Simulation summary

compound  symmetry  case  method  remark  result  expt.
InErNa2Te4  R-3m  -  optB86b-vdW  -  formation energy per atom -0.9 eV per atom  -
SrMnO3 (strontium manganite)  R-3m  -  r2SCAN+U  -  formation energy per atom -2.5 eV per atom  -
BiRa3O3Br3  Pnma  -  r2SCAN+rVV10  -  formation energy per atom -2.4 eV per atom  -
SnPtTl2Se4  I4/mcm  -  HSE06  -  theoretical direct band gap 1.53 eV  -
Zr3N4  P63/m  -  PBE  -  theoretical direct band gap 1.37 eV  Zr3N4 (cubic Th3P4 type, I-43d): band gap 1.6 eV (direct; spectroscopy combined with theory, soft X-ray spectroscopy)
AcLaSe2I2  R-3m  -  HSEsol  -  net magnetic moment μ 0.0 μ_B/atom  -
K2SO4 (potassium sulfate)  Fd-3m  -  HSE06  -  theoretical energy gap 5.5 eV  -
Fe3Na2Cl8  R3m  -  PBE  -  maximum local moment m_max 3.46 Bohr magnetons; saturation magnetisation μ_0M_s 0.00 T; E(lowest non-FM order) − E(FM) -3 meV per magnetic atom  -
PtLuP(10-11)  P-6m2  -  r²SCAN  -  surface energy γ 1.2 J m-2  -
VLa2LiO6  R-3  -  r²SCAN  -  net magnetic moment μ 0.0 μ_B/atom  -
Li10Mn2O7  P-1  -  PBE  -  net magnetic moment μ 0.0 μ_B/atom  -
ordered MgTe0.25Se0.75  P-6m2  -  r2SCAN with spin-orbit coupling  -  r2SCAN spin splitting at the valence band maximum 0.000 meV; valence-band-edge Rashba constant calculated with r²SCAN 0.00 eV Å; CB-edge spin splitting Δ_c from r2SCAN 0.000 meV; r2SCAN Rashba coefficient α_R at the CBM 0.02 eV Å; ΔE_valley (VBM, r2SCAN) 0.000 meV  -
TiLi2S2  P-3m1  -  r²SCAN  the magnetic order is undecided  net magnetic moment μ 0.0 μ_B/atom  -
FeCsSbBr6  P-1  anion: Br  r2SCAN+rVV10  -  hydrolysis energy (forming HBr) 0.37 eV per H₂O  -
Be2MnF6  C2  -  r2SCAN+U  -  net magnetic moment μ 0.6 μ_B/atom  -
bridgmanite (magnesium metasilicate)  Pnma  -  DD-r2SCANH  -  DD-r²SCANH direct–fundamental gap difference E_g,dir − E_g 0.07 eV  -